| Formula | Symmetry | Case | Theory | Result |
|---|---|---|---|---|
| LiCa2Si3 | Pnnm | (010) surface, ending in Li over Ca | r2SCAN meta-GGA | E_vac − EF 2.66 eV |
| GaAl2Sb3 | Cc | Si(Al) center, site 4a at -0.0 0.25 0.5, in the growth that favours it most | r2SCAN+rVV10 with HSE06 band edges | formation energy with the Fermi level at midgap 0.91 eV |